Computed values

Task: estimate the HSE06 result for CdHf4Mg3Pt6 [No. 6].
Answer: calculated band-gap energy 0.00 eV

Q: What does HSE06 give for Ba2Nb2O7 [C2/m]?
A: The calculated band-gap energy is 5.85 eV.

Q: What does HSE12+SOC give for a (110)-oriented MoN2W2Zr surface [No. 99] (6.4 Å slab)?
A: The calculated band-gap energy is 0.00 eV.

Task: estimate the HSE06 result for Ag3AuBa3 [No. 12].
Answer: calculated band-gap energy 0.00 eV

Task: estimate the HSE06 result for a (11-20)-oriented CMgTi2 surface [No. 160] (6.1 Å slab).
Answer: calculated band-gap energy 0.00 eV

Q: What does HSE12 give for a (100)-oriented LaNiO4Sr surface [No. 107] (3.8 Å slab)?
A: The calculated band-gap energy is 1.52 eV.

Q: What does revTPSS give for AlNi5S2 [No. 139]?
A: The calculated band-gap energy is 0.00 eV.

Q: What does optB86b-vdW give for PdPt2Te6 [No. 162]?
A: The calculated band-gap energy is 0.00 eV.

Task: estimate the r2SCAN result for a (010)-oriented Al6Ni5Ru surface [No. 65] (6.1 Å slab).
Answer: calculated band-gap energy 0.00 eV

Q: What does HSE06 give for InPtTh [No. 189]?
A: The calculated band-gap energy is 0.00 eV.

Q: What does r2SCAN give for a (10-10)-oriented MnNi5 surface [No. 189] (11.1 Å slab)?
A: The calculated band-gap energy is 0.00 eV.

Task: estimate the r2SCAN result for Al4Ir2LaPd [No. 166].
Answer: calculated band-gap energy 0.00 eV

Task: estimate the HSE06 result for AlCu4InSc6 [No. 139].
Answer: calculated band-gap energy 0.00 eV

Q: What does HSE06@PBE give for GeMg2O6Si [No. 9]?
A: The calculated band-gap energy is 5.35 eV.

Task: estimate the HSE12s result for the (110) surface of HfSnS3Se [Imm2] (5.2 Å film).
Answer: calculated band-gap energy 1.99 eV

Q: What does HSE03 give for a (100)-oriented AgBiIn surface [No. 71] (4.2 Å slab)?
A: The calculated band-gap energy is 0.00 eV.

Q: What does PBEsol give for a (001) thin film of NSc2 (t ≈ 7 Å, outermost Sc atoms replaced with Ti)?
A: The calculated band-gap energy is 0.00 eV.

Q: What does PBEsol give for a (10-11)-oriented HfMn6Sn6 surface [No. 191] (4.1 Å slab)?
A: The calculated band-gap energy is 0.00 eV.

Task: estimate the HSEsol result for Ni3PdSc4 [No. 166].
Answer: calculated band-gap energy 0.00 eV

Task: estimate the HSE06 result for the (001) face of tetratantalum hafnium pentacarbide (HfTa4C5) [No. 87] (4.5 Å slab).
Answer: calculated band-gap energy 0.00 eV

Task: estimate the r2SCAN result for the (11-20) surface of Ti4C2GeSn [P-6m2] (4.7 Å film).
Answer: calculated band-gap energy 0.00 eV

Task: estimate the WC result for AgFeSc2 [No. 123].
Answer: calculated band-gap energy 0.00 eV

Task: estimate the PBEsol result for Hf2GaN [P63/mmc].
Answer: calculated band-gap energy 0.00 eV

Task: estimate the HSE06@PBE result for an isolated sheet of Bi2BrClO2 [No. 99] (2-layer).
Answer: calculated band-gap energy 3.33 eV